gallium(II) telluride (GaTe), neutral Te antisite on the Ga site (site 3 of 3) in a sheet, periodic cell with 36 atoms / DFT-PBE (remark: doubtful) / ionization potential (IP): 4.7 eV
V2ClF2Br3, two-dimensional (2D) nanosheet / DFT-r2SCAN (remark: doubtful) / ionization potential (IP): 6.6 eV